formula	space group	method	result
Bi4 Ca1 In3	C2/m	r2SCAN+rVV10	average Bader charge of Ca 1.35 e; average Bader charge of In 0.10 e; average Bader charge of Bi -0.42 e
Ir1 Nb1 Zn1	Cmcm	DFT-r2SCAN	average Bader charge of Nb 1.45 e; average Bader charge of Ir -1.61 e; average Bader charge of Zn 0.16 e
Sc3Ir3Ge2Si	P-62m	DFT-r2SCAN	average Bader charge of Sc 1.62 e; average Bader charge of Ir -1.32 e; average Bader charge of Ge -0.84 e; average Bader charge of Si 0.75 e
La1 Sr1 Zn2	P4/mmm	DFT-r2SCAN	average Bader charge of Sr 1.24 e; average Bader charge of La 1.15 e; average Bader charge of Zn -1.20 e
Al2 Ba1 Sn2	Pnma	DFT-r2SCAN	average Bader charge of Ba 1.31 e; average Bader charge of Al 1.18 e; average Bader charge of Sn -1.83 e
Ba2 Mn1 S5 Zr1	Cmc2_1	r2SCAN+rVV10	average Bader charge of Ba 1.48 e; average Bader charge of Mn 1.17 e; average Bader charge of Zr 2.20 e; average Bader charge of S -1.27 e
C3 Cr2 S3 V4	C2/c	DFT-r2SCAN	average Bader charge of V 1.46 e; average Bader charge of Cr 1.29 e; average Bader charge of C -1.69 e; average Bader charge of S -1.12 e
Pt3 Tm5	P6_3/mcm	DFT-r2SCAN	average Bader charge of Tm 1.37 e; average Bader charge of Pt -2.27 e
Sr2ZnO3	Immm	DFT-r2SCAN	average Bader charge of Sr 1.56 e; average Bader charge of Zn 1.13 e; average Bader charge of O -1.42 e
As2 La6 Si1 Te3	C2/m	r2SCAN+rVV10	average Bader charge of La 1.58 e; average Bader charge of Si -1.93 e; average Bader charge of As -1.78 e; average Bader charge of Te -1.34 e
ScPdAs	P21/m	DFT-r2SCAN	average Bader charge of Sc 1.62 e; average Bader charge of Pd -0.55 e; average Bader charge of As -1.06 e
Al5 Mg2	C2/c	DFT-r2SCAN	average Bader charge of Mg 1.51 e; average Bader charge of Al -0.60 e
Ge1 In2 Li2 Se6	Cc	r2SCAN+rVV10	average Bader charge of Li 0.90 e; average Bader charge of In 1.16 e; average Bader charge of Ge 1.05 e; average Bader charge of Se -0.86 e
Bi1 Ni1 Zn1	P2_1/m	DFT-r2SCAN	average Bader charge of Ni -0.30 e; average Bader charge of Zn 0.16 e; average Bader charge of Bi 0.14 e
Co4 Ga4 La3	I-43m	DFT-r2SCAN	average Bader charge of La 1.32 e; average Bader charge of Co -0.44 e; average Bader charge of Ga -0.55 e
Ba6 I3 Sb2 Tl1	C2/m	r2SCAN+rVV10	average Bader charge of Ba 1.32 e; average Bader charge of Tl -1.60 e; average Bader charge of Sb -1.86 e; average Bader charge of I -0.86 e
C14H16N2O6Zn	P2_1/c	r2SCAN+rVV10	average Bader charge of N -1.34 e; average Bader charge of H 0.22 e; average Bader charge of Zn 1.40 e; average Bader charge of C 0.39 e; average Bader charge of O -1.27 e
B2 Fe7 Y3	P6_3/mmc	DFT-r2SCAN	average Bader charge of Y 1.48 e; average Bader charge of Fe -0.37 e; average Bader charge of B -0.91 e
Fe2 O14 P4 Sr1	P-1	r2SCAN+U	average Bader charge of Sr 1.73 e; average Bader charge of Fe 2.07 e; average Bader charge of P 3.89 e; average Bader charge of O -1.53 e
Sc6Ag2CO	Fm-3m	DFT-r2SCAN	average Bader charge of Sc 1.49 e; average Bader charge of Ag -2.50 e; average Bader charge of C -2.39 e; average Bader charge of O -1.58 e
Cu1 Hf1 In1 S3	P2_1/m	DFT-r2SCAN	average Bader charge of Cu 0.44 e; average Bader charge of In 0.74 e; average Bader charge of Hf 2.20 e; average Bader charge of S -1.13 e
As7 Er2 Ni12	P-6	DFT-r2SCAN	average Bader charge of Er 1.65 e; average Bader charge of Ni 0.04 e; average Bader charge of As -0.53 e
Ag2 Ca1 F8 Zr1	Pmmm	DFT-r2SCAN	average Bader charge of Ag 0.82 e; average Bader charge of Ca 1.71 e; average Bader charge of Zr 2.90 e; average Bader charge of F -0.78 e
Tl6TeI2Cl2	C2/m	r2SCAN+rVV10	average Bader charge of Tl 0.56 e; average Bader charge of Te -0.78 e; average Bader charge of I -0.57 e; average Bader charge of Cl -0.70 e
Ag1 K2 S4 Sb1	Pnn2	r2SCAN+rVV10	average Bader charge of K 0.83 e; average Bader charge of Ag 0.40 e; average Bader charge of Sb 1.63 e; average Bader charge of S -0.92 e
H1 O1 Tm1	F-43m	DFT-r2SCAN	average Bader charge of Tm 2.12 e; average Bader charge of O -1.43 e; average Bader charge of H -0.69 e
demartinite (KSF)	-	DFT-r2SCAN	average Bader charge of K 0.91 e; average Bader charge of Si 3.41 e; average Bader charge of F -0.87 e
Cs3RbMo2O8	P-3m1	DFT-r2SCAN	average Bader charge of Cs 0.89 e; average Bader charge of Rb 0.88 e; average Bader charge of Mo 2.65 e; average Bader charge of O -1.11 e
Ag1 Ga6 Mg1	Cmmm	DFT-r2SCAN	average Bader charge of Mg 1.59 e; average Bader charge of Ag -0.42 e; average Bader charge of Ga -0.19 e
Al6 Ba4 Sr1	P-6m2	DFT-r2SCAN	average Bader charge of Ba 1.03 e; average Bader charge of Sr 1.24 e; average Bader charge of Al -0.90 e
Br1 Hg3 I1 Te2	C2/m	r2SCAN+rVV10	average Bader charge of Hg 0.31 e; average Bader charge of Te 0.09 e; average Bader charge of I -0.52 e; average Bader charge of Br -0.59 e
Cu1 Mn1 Ni1 Se3	P2_1/m	r2SCAN+rVV10	average Bader charge of Cu 0.37 e; average Bader charge of Ni 0.26 e; average Bader charge of Mn 1.04 e; average Bader charge of Se -0.56 e